compound & symmetry & system & method & remark & result \\
\hline
hafnium zirconium titanium sulfide (Hf2ZrTiS8) & P2/m, #10 & free-standing 2D crystal, 1L & vdW-DF-C09 & - & ionization energy 6.22 eV \\
ordered In0.75Ga0.25Se & Cm, #8 & free-standing 2D crystal, 2-layer stack & PBE+D4 & doubtful & conduction band minimum below the vacuum level 4.51 eV \\
η2-AlCu & - & neutral Cu monovacancy (V_Cu) (site 3 of 3), 30-site supercell, μ_Cu at the Cu-rich limit & PET-MAD-S 1.6 (machine-learned potential) & - & ΔEf 1.01 eV \\
PdAuSn8 & C222 & (010) surface, 17.4 Å film & PBE & - & electron work function 4.10 eV \\